DFT results

We ran DFT (PBEsol) on neutral H at an interstitial site in Pb$_3$Sn$_2$HgTe$_6$ (space group Pm) (relative to the pure elements, supercell of 24 atoms) and found that its E$_f$ is 1.06 eV.
We ran PBEsol+DMFT on Cu$_4$MnSe$_4$ (space group I$\bar{4}$2m) and found that its calculated band gap E$_g$ is 0.00 eV.
When a neutral N vacancy in Th2NAsO (space group P3m1) (30-atom cell, from the pure elements) is calculated with r2SCAN meta-GGA, the E$_f$ is 4.03 eV.
When La2Zn2In (space group P4/mbm) is calculated with PET-OMAD-S (machine-learned potential), the incompressibility is 58 GPa.